Computed values

[rVV10] Sr₄Te₂BrCl₃ (Cm, monoclinic) (remark: doubtful): hole effective mass mh* harmonically averaged over directions = 0.754 m_0
[r²SCAN] MgZnC₄N₄S₄ (I-4, tetragonal) (remark: doubtful): hole effective mass mh* harmonically averaged over directions = 5.469 m_0